Relaxed structures from a DFT study of interstitial H near the interface of HfO2 on In-terminated InP(001)

They can include metastable forms and reference structures, such as a clean host or a free molecule. Learned potentials proposed many of the starting structures, and made any amorphous part.

A periodic cell (H5Hf80In96O182P80, net moment 1 μB), relaxed in HSE06:
443
Lattice="11.8136 11.8136 0 -11.8136 11.8136 0 -0.8021 0.7051 27.9106" pbc="T T T"
H 9.482 10.492 0.141
In -2.62 17.387 0.126
O 1.338 1.628 0.226
In -2.677 5.604 0.188
In -0.115 8.827 0.241
H -2.308 10.486 0.15
O 1.34 13.443 0.209
In -0.098 20.641 0.25
In -6.532 9.326 0.276
In 5.283 9.341 0.251
In -3.083 11.979 0.618
In 8.728 11.992 0.617
In -0.279 14.937 0.736
In -0.269 3.126 0.779
In 2.724 11.968 1.144
In -9.084 11.966 1.163
P -4.556 16.237 1.425
P 7.172 16.303 1.528
P 3.94 7.649 1.555
P -1.756 19.294 1.634
P 4.029 19.379 1.625
P 1.342 4.801 1.734
P -1.754 7.492 1.657
P 1.317 16.638 1.687
P -4.881 10.552 1.81
P 6.923 10.555 1.805
P -7.511 13.74 1.895
P 4.314 13.725 1.885
P 1.042 10.378 1.993
P 1.053 22.176 2.005
P -1.79 13.502 2.136
P 10.019 13.494 2.152
In 4.991 5.407 2.282
In 5.642 17.873 2.993
In -3.334 8.993 3.118
In 8.5 9.001 3.063
In -0.263 6.065 3.232
In -0.267 17.885 3.225
In 2.59 3.268 3.337
In 2.631 15.141 3.25
In 2.66 20.725 3.34
In 2.627 8.929 3.35
In -6.235 12.023 3.351
In 5.587 12.025 3.366
In -3.383 15.007 3.357
In 8.434 15.01 3.369
In 11.477 11.922 3.48
In -0.326 11.952 3.469
H 6.31 6.788 4.165
P -4.771 7.502 4.62
P -1.809 4.653 4.748
P 4.184 4.717 4.711
P -1.877 10.414 4.736
P 9.923 10.391 4.744
P 1.236 13.515 4.732
P -1.814 16.471 4.741
P 4.198 16.523 4.688
P 1.202 1.652 4.78
P 1.126 7.524 4.809
P 7.186 7.667 4.843
P -7.729 10.499 4.768
P 4.075 10.508 4.773
P -4.769 13.476 4.832
P 7.048 13.476 4.843
P 1.138 19.33 4.799
In -0.339 3.129 6.2
In -3.307 6.102 6.201
In 2.665 6.088 6.226
In -6.208 8.992 6.162
In -0.355 9.027 6.236
In -3.267 11.952 6.225
In 2.62 12.01 6.249
In 8.55 11.953 6.234
In -0.327 14.942 6.179
In -6.264 14.995 6.213
In 5.555 15 6.225
In 2.681 17.9 6.221
In -0.337 20.829 6.233
In 5.565 9.074 6.268
In -9.177 11.98 6.266
In -3.238 17.882 6.297
P 1.153 16.429 7.65
P 1.143 4.618 7.66
P -1.824 7.549 7.69
P 4.102 7.575 7.726
P -4.735 10.454 7.669
P 1.122 10.526 7.697
P 7.089 10.495 7.724
P -1.772 13.43 7.678
P 10.038 13.426 7.693
P -7.715 13.504 7.692
P 4.093 13.513 7.692
P -4.774 16.425 7.725
P 7.046 16.439 7.712
P -1.783 19.373 7.735
P 4.121 19.387 7.706
P 1.125 22.326 7.708
In 2.6 3.166 9.146
In -0.329 6.086 9.145
In -6.214 11.98 9.069
In 5.593 12.015 9.099
In -3.267 14.908 9.131
In 8.541 14.92 9.128
In 5.566 6.092 9.212
In -3.263 9.008 9.19
In 2.588 9.046 9.177
In -0.331 11.971 9.223
In 2.598 14.982 9.152
In -0.295 17.893 9.168
In 5.565 17.904 9.206
In -3.254 20.826 9.214
In 2.606 20.845 9.17
In -0.326 23.781 9.228
P -1.794 4.585 10.586
P -7.695 10.551 10.555
P 4.113 10.559 10.559
P -4.745 13.406 10.58
P 7.071 13.429 10.599
P -10.67 13.523 10.641
P 1.14 13.523 10.641
P -1.788 16.396 10.585
P 4.005 4.662 10.669
P -4.731 7.536 10.665
P 1.104 7.571 10.656
P -1.747 10.411 10.702
P 4.005 16.478 10.673
P -4.73 19.349 10.672
P 1.124 19.386 10.67
P -1.739 22.231 10.717
In -6.236 9.08 12.02
In 5.575 9.085 12.021
In -9.147 12.039 12.015
In 2.661 12.043 12.021
In -6.29 14.898 11.952
In 5.519 14.909 11.966
In -0.269 3.248 12.125
In -3.246 6.007 12.11
In -3.281 11.896 12.055
In 8.535 11.905 12.062
In -0.27 15.06 12.13
In -3.24 17.817 12.11
In 2.5 6.129 12.217
In 2.509 17.942 12.232
In -0.344 8.908 12.309
In -0.335 20.722 12.316
P -1.826 13.489 13.419
P 9.993 13.494 13.424
P -4.835 16.327 13.426
P 6.98 16.332 13.436
P -7.718 7.71 13.537
P 4.09 7.709 13.528
P -10.508 10.54 13.509
P 1.3 10.536 13.506
P -4.779 10.477 13.568
P 7.034 10.481 13.568
P -7.665 13.462 13.572
P 4.144 13.464 13.578
P -1.832 7.325 13.738
P -1.829 19.139 13.739
P 0.944 4.771 13.769
P 0.942 16.584 13.774
In -0.471 11.861 14.69
In -8.987 15.248 14.737
In 2.824 15.249 14.743
In -0.466 23.677 14.694
In -3.51 14.708 14.828
In 8.306 14.709 14.833
In -6.206 17.943 14.774
In 5.61 17.945 14.782
In -3.414 8.88 14.995
In -6.049 12.109 15.036
In 5.766 12.113 15.037
In -3.412 20.696 14.992
In -8.841 9.397 15.073
In 2.972 9.397 15.068
O -1.638 10.181 15.164
O -1.634 21.996 15.164
O 3.982 5.073 15.586
O 3.981 16.888 15.589
In -0.808 6.006 15.781
In -0.804 17.821 15.78
O -2.338 4.309 15.871
O -4.748 7.17 15.88
O -4.62 13.318 15.911
O 7.196 13.319 15.914
O -2.34 16.121 15.865
O -4.752 18.985 15.874
O -7.344 10.648 16.001
O 4.471 10.648 15.998
H 2.166 8.939 16.513
H 2.162 20.752 16.514
O -0.401 7.939 16.723
O -0.217 11.83 16.745
O -0.4 19.754 16.726
O -0.216 23.644 16.75
O -9.303 14.889 16.787
O 2.511 14.894 16.793
Hf -1.106 9.864 17.045
Hf -1.106 21.678 17.046
O 0.947 5.649 17.125
O -3.208 9.047 17.143
O 0.951 17.465 17.126
O -3.209 20.861 17.14
Hf 3.107 5.108 17.416
Hf 3.113 16.926 17.421
O -6.764 12.972 17.614
O 5.053 12.973 17.613
O -4.821 15.439 17.7
O 6.993 15.44 17.704
Hf -2.89 4.086 17.775
O 2.991 7.107 17.847
O -5.009 11.246 17.781
O 6.806 11.247 17.787
Hf -2.889 15.898 17.768
O -1.555 5.749 17.895
Hf -4.631 7.416 17.862
Hf -6.987 10.866 17.941
Hf 4.828 10.865 17.938
O -2.721 13.858 17.897
O 9.093 13.859 17.901
O -0.068 14.636 17.949
O -1.553 17.56 17.89
O 2.992 18.925 17.852
Hf -4.631 19.231 17.857
O -0.067 2.821 17.954
Hf -4.728 13.339 18.14
Hf 7.087 13.341 18.145
Hf 0.973 7.556 18.216
Hf -8.426 13.839 18.243
Hf 3.391 13.841 18.243
Hf 0.973 19.37 18.221
O -6.006 8.819 18.255
O 5.808 8.82 18.254
O 0.595 9.551 18.32
O -2.07 11.125 18.311
O 9.744 11.123 18.313
O -7.427 15.683 18.34
O 4.389 15.684 18.343
O 0.595 21.364 18.325
Hf -0.909 1.081 18.381
O -6.338 6.331 18.39
O -8.889 11.793 18.418
O 2.927 11.795 18.415
Hf -0.909 12.895 18.375
O -6.336 18.145 18.386
Hf 0.065 4.551 18.793
Hf 0.067 16.364 18.789
O -3.965 5.612 18.914
O -3.963 17.426 18.905
Hf -3.721 10.194 19.029
Hf 8.093 10.194 19.034
O 2.037 4.832 19.195
O 2.038 16.652 19.197
Hf -7.572 7.679 19.419
Hf 4.241 7.676 19.415
O -3.315 7.986 19.389
Hf -5.83 16.382 19.43
Hf 5.983 16.384 19.44
O -3.316 19.801 19.387
O -7.836 9.788 19.532
O 3.978 9.788 19.529
O -1.893 4.163 19.595
O -11.382 11.893 19.611
O 0.431 11.894 19.605
O -1.892 15.974 19.59
Hf -9.953 10.449 19.673
Hf 1.86 10.451 19.668
O -5.53 14.403 19.837
O 6.287 14.407 19.844
O -0.216 6.849 19.852
O 2.133 8.196 19.934
O -4.109 12.279 19.885
O 7.707 12.283 19.89
O -0.22 18.663 19.854
O 2.132 20.009 19.942
Hf -2.3 6.329 19.992
Hf -2.302 18.143 19.986
O -8.737 14.287 20.16
O 3.08 14.289 20.158
O -1.422 1.496 20.513
O 4.134 5.62 20.51
O -1.423 13.31 20.508
O 4.142 17.428 20.517
O -5.025 9.825 20.63
O 6.791 9.828 20.637
O -2.336 10.151 20.609
O -2.335 21.969 20.614
O -6.818 12.119 20.691
O 5.002 12.12 20.698
O 0.308 4.06 20.777
O 0.307 15.873 20.774
Hf 2.313 4.3 21.156
Hf 2.312 16.118 21.155
O 0.543 9.902 21.337
Hf -0.866 11.477 21.252
O 0.543 21.715 21.344
Hf -0.863 23.292 21.259
O -6.972 8.005 21.372
O 4.842 8.003 21.368
Hf -6.851 10.224 21.433
Hf 4.962 10.221 21.426
Hf -5.061 13.225 21.4
Hf 6.759 13.229 21.408
Hf -1.573 3.299 21.467
O -8.985 11.097 21.496
O 2.826 11.102 21.488
Hf -1.577 15.112 21.459
O -5.325 16.823 21.466
O 6.496 16.829 21.478
O -2.508 5.233 21.72
Hf 1.004 7.801 21.709
O -2.513 17.043 21.711
Hf 1.002 19.618 21.721
Hf -8.432 13.08 21.775
Hf 3.387 13.082 21.773
O -3.579 14.568 22.03
O 8.238 14.573 22.047
Hf -3.617 9.908 22.131
Hf 8.204 9.913 22.138
O -9.833 14.502 22.323
O 1.981 14.504 22.319
Hf -6.807 17.947 22.322
Hf 5.015 17.953 22.329
O 1.825 5.982 22.353
O 1.835 17.797 22.354
O -3.623 7.991 22.519
O -6.806 13.927 22.537
O 5.009 13.933 22.54
O -3.612 19.81 22.518
O -5.096 11.419 22.611
O 6.736 11.43 22.619
O -11.383 12.269 22.617
O 0.428 12.271 22.609
O -2.137 11.198 22.844
O -0.457 7.727 22.924
O 9.686 11.196 22.855
O -0.45 19.544 22.945
O 2.31 8.768 22.959
O 2.301 20.578 22.979
O -7.891 16.348 23.081
Hf -3.955 16.434 23.148
O 3.933 16.358 23.097
O -0.61 3.373 23.234
Hf -3.944 4.628 23.158
O -0.606 15.208 23.234
Hf -10.191 10.69 23.265
Hf 1.62 10.688 23.256
O -7.178 10.179 23.423
O 4.643 10.191 23.416
O 2.719 12.565 23.747
O -9.095 12.563 23.756
O -5.298 17.873 23.844
Hf 0.758 2.07 23.912
O -5.293 6.067 23.858
Hf 0.763 13.883 23.905
O 4.024 6.799 24.12
O 4.035 18.622 24.129
O -2.726 5.959 24.324
O -3.793 9.858 24.272
O 8.033 9.858 24.287
O -0.055 10.023 24.306
O -5.242 15.084 24.348
O -2.727 17.764 24.304
O -0.051 21.838 24.322
Hf 2.215 5.674 24.396
Hf -7.189 14.828 24.417
Hf 4.629 14.832 24.421
O 6.575 15.097 24.353
Hf 2.231 17.49 24.398
Hf -3.779 7.758 24.493
Hf -3.766 19.567 24.491
O -2.836 3.462 24.585
Hf -5.576 10.907 24.618
Hf 6.251 10.916 24.616
O -2.839 15.264 24.553
O 2.186 3.596 24.691
O -0.975 12.719 24.747
O 2.194 15.41 24.681
O -0.969 0.905 24.761
O 0.17 5.903 24.802
O -5.824 8.465 24.798
O 5.988 8.457 24.773
Hf -8.074 8.807 24.793
Hf 3.747 8.805 24.768
Hf -1.938 10.801 24.815
O 0.194 17.72 24.79
Hf -1.927 22.615 24.827
Hf -0.13 8.043 24.892
O -6.62 12.722 24.931
O 5.207 12.731 24.932
Hf -0.106 19.857 24.913
O -9.349 10.374 25.119
O 2.472 10.371 25.106
Hf -1.365 16.48 25.138
Hf -1.393 4.687 25.215
O 1.95 7.62 25.246
O -3.853 12.049 25.251
O 7.955 12.061 25.264
O 1.966 19.422 25.273
O -2.027 8.594 25.37
O -2.011 20.392 25.389
Hf -3.952 13.969 25.605
Hf 7.847 13.983 25.621
Hf -6.317 6.549 25.717
Hf -6.317 18.358 25.7
Hf -8.427 12.095 25.783
Hf 3.392 12.096 25.767
O -0.063 15.032 25.833
O -0.075 3.237 25.862
O 1.435 13.04 25.901
O -10.381 13.053 25.916
O -6.843 16.425 25.961
O 4.983 16.431 25.99
O -6.98 10.444 26.12
O 4.842 10.447 26.106
O -4.468 6.872 26.406
O -8.098 14.208 26.417
O 3.716 14.209 26.403
O -4.464 18.686 26.383
Hf -0.611 1.211 26.648
O -7.65 7.757 26.645
O 4.165 7.756 26.621
Hf -0.608 13.016 26.633
Hf 1.849 3.292 26.674
O 2.198 5.259 26.676
Hf 1.852 15.094 26.658
O 2.223 17.054 26.684
O -1.148 11.076 26.767
O -1.149 22.895 26.784
O -2.383 13.86 26.959
O 9.419 13.858 26.97
O 0.172 8.193 27.05
O -1.953 16.858 27.1
O 0.225 20.019 27.08
O -2.007 5.055 27.171
O -5.07 14.012 27.28
O 6.742 14.072 27.312
In 2.007 7.226 27.439
In 2.032 18.995 27.49
O 3.128 11.629 27.742
O -8.695 11.605 27.759
In -6.653 15.253 27.8
In 5.131 15.284 27.827

A periodic cell (H5Hf80In96O182P80, charge -1), relaxed in HSE06:
443
Lattice="11.8136 11.8136 0 -11.8136 11.8136 0 -0.8021 0.7051 27.9106" pbc="T T T"
O 1.317 1.622 0.23
In -2.712 5.604 0.211
H -2.305 10.502 0.163
O 1.342 13.443 0.225
In -2.689 17.397 0.207
In -0.107 8.831 0.251
In -6.544 9.315 0.268
In 5.287 9.328 0.273
In 8.724 11.593 0.341
In -0.172 20.688 0.273
In -3.091 11.99 0.63
In -0.275 14.932 0.769
In -0.285 3.131 0.852
H 9.993 10.441 1.017
In -9.095 11.967 1.148
In 2.732 11.971 1.156
P -4.658 16.292 1.538
P 7.152 16.299 1.532
P 4.023 7.564 1.626
P 4.024 19.375 1.625
P 1.336 4.832 1.703
P -1.756 7.497 1.657
P 1.333 16.628 1.694
P -1.749 19.255 1.673
P -4.886 10.547 1.803
P 6.926 10.493 1.833
P -7.504 13.723 1.887
P 4.332 13.721 1.881
P 1.059 10.368 2.004
P 9.899 13.414 1.953
P 1.067 22.177 2.007
P -1.795 13.499 2.157
In 5.636 6.061 2.995
In 5.641 17.867 2.988
In -3.334 8.993 3.113
In 8.505 8.97 3.109
In -0.258 6.077 3.233
In 2.654 15.127 3.248
In -0.251 17.863 3.238
In 2.63 3.314 3.267
In 2.667 8.914 3.336
In 5.627 12.024 3.348
In 8.479 14.96 3.305
In 2.663 20.73 3.334
In -6.225 12.019 3.355
In 11.407 11.971 3.357
In -3.383 15.011 3.375
In -0.315 11.943 3.477
P -4.771 7.501 4.614
P 7.052 7.486 4.623
P 1.198 1.673 4.686
P -1.805 4.636 4.715
P 4.199 4.704 4.693
P -1.872 10.407 4.737
P 9.946 10.411 4.716
P 1.25 13.507 4.733
P 4.205 16.521 4.691
P 1.147 7.525 4.802
P -7.726 10.5 4.767
P 4.102 10.505 4.754
P -4.765 13.468 4.842
P 7.074 13.481 4.83
P -1.799 16.455 4.753
P 1.147 19.33 4.798
In 5.616 8.985 6.148
In -0.321 3.117 6.157
In -3.298 6.085 6.175
In 2.683 6.083 6.219
In -6.204 8.992 6.158
In -0.341 9.018 6.229
In -3.259 11.943 6.227
In 8.559 11.935 6.213
In -9.21 12.002 6.21
In 2.645 11.992 6.234
In -0.316 14.93 6.182
In -6.257 14.991 6.222
In 5.574 14.991 6.209
In -3.303 17.904 6.201
In 2.685 17.898 6.216
In -0.344 20.839 6.209
P 1.153 4.606 7.638
P 1.161 16.423 7.647
P -1.818 7.536 7.674
P 4.128 7.573 7.7
P -4.731 10.448 7.67
P 7.085 10.447 7.663
P 1.136 10.519 7.689
P -1.763 13.42 7.681
P 10.049 13.423 7.669
P -7.732 13.497 7.67
P 4.107 13.504 7.678
P -4.762 16.427 7.713
P 7.057 16.435 7.703
P -1.812 19.36 7.676
P 4.127 19.385 7.703
P 1.128 22.332 7.685
In 2.601 3.16 9.138
In -0.317 6.076 9.128
In -6.221 11.981 9.051
In 5.607 11.978 9.057
In -3.262 14.909 9.12
In 8.555 14.91 9.111
In 2.611 14.973 9.14
In -0.316 17.895 9.128
In 5.571 6.086 9.197
In -3.253 8.997 9.18
In 2.61 9.034 9.156
In -0.317 11.96 9.217
In 5.576 17.899 9.195
In -3.253 20.814 9.179
In 2.605 20.851 9.152
In -0.324 23.777 9.211
P -7.693 10.55 10.546
P 4.124 10.551 10.547
P -1.784 4.579 10.576
P 1.115 7.564 10.642
P -4.745 13.403 10.567
P 7.075 13.407 10.568
P -10.669 13.517 10.634
P 1.151 13.517 10.635
P -1.782 16.393 10.575
P 1.117 19.379 10.642
P 4.01 4.656 10.661
P -4.721 7.529 10.66
P -1.738 10.403 10.695
P 4.016 16.47 10.662
P -4.722 19.344 10.659
P -1.741 22.22 10.695
In -6.287 14.893 11.946
In 5.53 14.892 11.948
In -6.229 9.078 12.009
In 5.585 9.078 12.011
In -3.277 11.893 12.041
In 8.535 11.893 12.045
In -9.143 12.038 12.01
In 2.674 12.036 12.014
In -0.265 3.242 12.121
In -3.235 5.999 12.104
In -0.26 15.057 12.119
In -3.236 17.813 12.101
In 2.506 6.123 12.211
In 2.509 17.937 12.208
In -0.331 8.902 12.3
In -0.335 20.714 12.296
P -1.819 13.484 13.409
P 9.991 13.484 13.412
P -4.829 16.32 13.421
P 6.985 16.321 13.424
P -7.716 7.705 13.52
P 4.097 7.706 13.522
P -10.505 10.531 13.496
P 1.31 10.533 13.503
P -4.772 10.475 13.561
P 7.038 10.475 13.567
P -7.663 13.461 13.572
P 4.155 13.459 13.574
P -1.824 7.322 13.735
P -1.825 19.132 13.734
P 0.95 4.766 13.766
P 0.954 16.58 13.765
In -0.465 11.857 14.689
In 2.837 15.25 14.743
In -8.98 15.251 14.746
In -0.466 23.666 14.68
In -3.502 14.701 14.825
In 8.305 14.696 14.829
In -6.2 17.939 14.767
In 5.614 17.941 14.77
In -3.406 8.88 14.993
In -6.04 12.109 15.032
In 5.77 12.104 15.045
In -3.407 20.689 14.993
In -8.83 9.395 15.062
In 2.985 9.395 15.07
O -1.63 10.179 15.166
O -1.632 21.987 15.161
O 3.99 5.076 15.591
O 3.991 16.888 15.591
In -0.799 6.01 15.781
In -0.8 17.819 15.783
O -2.344 4.301 15.859
O -4.75 7.171 15.872
O -4.61 13.313 15.911
O 7.193 13.317 15.919
O -2.335 16.113 15.864
O -4.75 18.975 15.876
O -7.332 10.646 15.996
O 4.472 10.649 16.013
H 2.166 8.917 16.499
H 2.172 20.75 16.502
O -0.393 7.943 16.729
O -0.214 11.83 16.746
O -0.397 19.75 16.727
O -0.215 23.641 16.735
O -9.291 14.893 16.794
O 2.524 14.894 16.793
Hf -1.098 9.864 17.049
Hf -1.1 21.677 17.045
O 0.963 5.658 17.123
O -3.203 9.045 17.139
O 0.956 17.461 17.125
O -3.205 20.857 17.139
Hf 3.124 5.118 17.429
Hf 3.121 16.926 17.426
O -6.751 12.972 17.616
O 5.057 12.975 17.632
O -4.817 15.432 17.705
O 6.994 15.435 17.718
Hf -2.886 4.082 17.765
O -4.999 11.245 17.79
O 6.811 11.25 17.796
Hf -2.888 15.893 17.769
O 2.996 18.927 17.849
O -0.075 2.83 17.934
O -1.548 5.743 17.873
O 3.003 7.115 17.866
Hf -4.63 7.418 17.857
Hf -6.978 10.863 17.939
O -2.713 13.854 17.901
O 9.092 13.855 17.897
O -1.549 17.553 17.886
Hf -4.636 19.225 17.86
Hf 4.833 10.866 17.959
O -0.05 14.627 17.959
Hf 0.983 7.561 18.223
O 5.807 8.819 18.249
Hf -4.721 13.338 18.152
Hf 7.089 13.338 18.166
Hf -8.414 13.841 18.247
Hf 0.977 19.366 18.223
O -6.001 8.821 18.255
O 0.611 9.556 18.323
O -2.061 11.118 18.321
O 9.752 11.123 18.314
Hf 3.392 13.841 18.253
O -7.417 15.686 18.349
O 0.607 21.361 18.315
Hf -0.904 1.084 18.366
O -6.336 6.332 18.39
O -8.877 11.793 18.41
O 2.929 11.796 18.427
Hf -0.901 12.891 18.385
O 4.393 15.686 18.354
O -6.336 18.148 18.41
Hf 0.071 4.554 18.785
Hf 0.072 16.36 18.792
O -3.958 5.617 18.898
O -3.963 17.417 18.907
Hf -3.716 10.191 19.041
Hf 8.097 10.183 19.036
O 2.043 4.831 19.193
O 2.041 16.657 19.201
Hf -7.572 7.677 19.424
Hf 4.248 7.691 19.441
O -3.314 7.99 19.388
Hf 5.993 16.385 19.441
O -3.316 19.788 19.382
O -7.831 9.789 19.53
O 3.988 9.794 19.547
Hf -5.827 16.385 19.451
O -1.891 4.172 19.584
O -11.37 11.895 19.585
O 0.438 11.893 19.616
O -1.888 15.973 19.59
Hf -9.944 10.449 19.667
Hf 1.872 10.449 19.686
O -0.216 6.847 19.841
O -5.523 14.406 19.847
O -4.104 12.283 19.897
O 7.708 12.282 19.908
O 6.294 14.409 19.865
O -0.22 18.662 19.851
O 2.136 20.005 19.941
Hf -2.294 6.33 19.982
O 2.137 8.198 19.95
Hf -2.298 18.135 19.985
O -8.734 14.286 20.159
O 3.077 14.295 20.166
O -1.42 1.496 20.488
O 4.134 5.611 20.536
O -1.419 13.31 20.512
O 4.133 17.45 20.519
O -5.022 9.831 20.64
O 6.793 9.806 20.621
O -2.333 10.154 20.622
O -2.341 21.945 20.602
O -6.812 12.125 20.699
O 4.999 12.128 20.7
O 0.308 4.065 20.767
O 0.309 15.877 20.777
Hf 2.306 4.304 21.158
Hf 2.314 16.125 21.167
Hf -0.863 23.283 21.224
O 0.545 9.905 21.348
Hf -0.862 11.48 21.263
O 0.545 21.713 21.325
O -6.972 8.016 21.377
O 4.843 8.006 21.394
Hf -6.852 10.229 21.437
Hf -5.059 13.231 21.415
Hf 6.759 13.224 21.431
Hf -1.584 3.293 21.457
Hf 4.994 10.242 21.478
O -8.983 11.099 21.489
O 2.837 11.099 21.51
Hf -1.576 15.113 21.467
O -5.322 16.828 21.483
O 6.497 16.856 21.471
O -2.501 5.251 21.709
Hf 1.016 7.809 21.736
O -2.511 17.049 21.713
Hf 0.996 19.621 21.726
Hf -8.431 13.085 21.781
Hf 3.384 13.084 21.779
O -3.574 14.573 22.046
O 8.239 14.591 22.043
Hf -3.614 9.923 22.146
Hf 8.192 9.908 22.141
O -9.826 14.508 22.32
O 1.983 14.509 22.328
Hf 5.009 17.965 22.333
O 1.828 5.981 22.366
O 1.816 17.8 22.365
Hf -6.807 17.95 22.35
O -3.618 8.013 22.539
O -6.806 13.934 22.545
O -3.641 19.813 22.547
O -5.093 11.429 22.625
O 6.689 11.379 22.59
O -11.377 12.27 22.574
O 0.431 12.277 22.62
O 5.004 13.924 22.552
O 9.702 11.174 22.809
O -2.136 11.213 22.855
O -0.437 7.73 22.956
O 2.312 8.775 22.976
O -0.45 19.551 22.953
O 2.298 20.585 22.976
O -7.887 16.354 23.128
O 3.921 16.364 23.078
O -0.623 3.345 23.208
Hf -3.94 4.664 23.153
O -0.611 15.193 23.228
Hf -3.947 16.444 23.164
Hf -10.202 10.696 23.258
Hf 1.621 10.696 23.27
O -7.181 10.192 23.426
O 4.671 10.191 23.47
O -9.109 12.563 23.753
O 2.728 12.574 23.76
Hf 0.742 2.064 23.898
O -5.293 6.101 23.855
Hf 0.755 13.894 23.911
O -5.305 17.859 23.867
O 4.024 6.811 24.145
O 4.021 18.631 24.132
O -2.722 5.995 24.329
O -3.784 9.876 24.293
O 8.028 9.872 24.302
O -0.064 10.033 24.314
O 6.543 15.163 24.294
O -2.736 17.771 24.321
O -0.062 21.852 24.309
Hf 2.211 5.683 24.416
Hf -7.177 14.835 24.436
Hf 4.608 14.855 24.419
O -5.232 15.081 24.355
Hf 2.202 17.512 24.415
Hf -3.778 7.779 24.514
Hf -3.78 19.58 24.524
O -2.853 3.519 24.605
Hf -5.578 10.914 24.63
O -2.832 15.277 24.588
O -0.91 0.896 24.739
O 2.125 3.607 24.69
Hf 6.289 10.967 24.706
O 2.178 15.431 24.687
O 0.162 5.913 24.843
O 5.999 8.431 24.83
O -5.825 8.488 24.804
Hf -8.083 8.82 24.795
Hf 3.754 8.826 24.805
Hf -1.932 10.813 24.83
O 8.029 12.235 24.836
O -0.983 12.731 24.761
O 0.164 17.737 24.827
Hf -1.944 22.658 24.788
Hf -0.114 8.056 24.925
O -6.627 12.73 24.942
Hf -0.127 19.887 24.929
O 5.222 12.75 24.964
O -9.36 10.383 25.116
O 2.444 10.382 25.116
Hf -1.4 16.516 25.222
Hf -1.418 4.727 25.272
O 1.953 7.62 25.27
O -3.87 12.068 25.28
O 1.951 19.44 25.283
O -2.017 8.604 25.408
O -2.027 20.394 25.39
Hf -3.957 13.988 25.636
Hf 7.794 14.013 25.555
Hf -6.329 6.56 25.716
Hf -6.322 18.36 25.728
Hf -8.439 12.105 25.783
Hf 3.387 12.098 25.78
O -0.132 3.236 25.884
O -10.384 13.059 25.927
O 1.423 13.056 25.907
O -0.08 15.057 25.858
O -6.825 16.416 25.991
O 4.955 16.446 25.975
O 4.775 10.424 26.106
O -6.991 10.452 26.119
O -4.479 6.88 26.413
O -8.117 14.221 26.407
O 3.695 14.216 26.402
O -4.467 18.655 26.419
Hf -0.633 1.206 26.646
O -7.654 7.776 26.643
Hf -0.608 13.028 26.646
Hf 1.816 3.284 26.666
O 2.223 5.245 26.686
O 4.154 7.75 26.66
Hf 1.845 15.11 26.669
O 2.2 17.074 26.689
O -1.144 11.087 26.783
O -1.23 22.899 26.754
H 7.272 11.203 26.857
O 9.336 13.685 26.901
O -2.386 13.868 26.984
O 0.225 8.212 27.088
O 0.196 20.067 27.092
O -2.03 5.06 27.209
O 6.713 14.068 27.248
O -2.016 16.864 27.172
O -5.071 14.075 27.32
In 2.04 7.191 27.486
In 1.99 19.019 27.499
O -8.689 11.61 27.758
O 3.115 11.612 27.754
In -6.694 15.277 27.832
In 5.157 15.263 27.813
